chalcopyrite-type BeSiP2, interstitial hydrogen by r2SCAN, against HSE06's band edges => defect's donor level, below the conduction-band bottom 0.52 eV, defect's acceptor level, above the valence-band top 1.35 eV, defect's deepest level, from the nearer band edge 0.52 eV, formation energy of interstitial H⁺ at the valence-band top 0.93 eV
CuZn2GaTe4 (space group I-42m), interstitial H by r2SCAN, against HSE06's band edges => defect's donor level, below the conduction-band bottom 0.89 eV, defect's acceptor level, above the valence-band top 0.80 eV, defect's deepest level, from the nearer band edge 0.80 eV, formation energy of interstitial H⁺ at the valence-band top 1.24 eV
TiGe2O6 (space group #136), interstitial fluorine by r2SCAN, against HSE06's band edges => defect's donor level, below the conduction-band bottom 1.42 eV, defect's acceptor level, above the valence-band top 1.85 eV, defect's deepest level, from the nearer band edge 1.42 eV
Zn2Al2Se5 (space group #4), selenium-site arsenic by r2SCAN, against HSE06's band edges => defect's donor level, below the conduction-band bottom 2.62 eV, defect's acceptor level, above the valence-band top 0.64 eV, defect's deepest level, from the nearer band edge 0.64 eV, peak energy of the acceptor's emission 1.99 eV, defect's classical barrier to capture 2.20 eV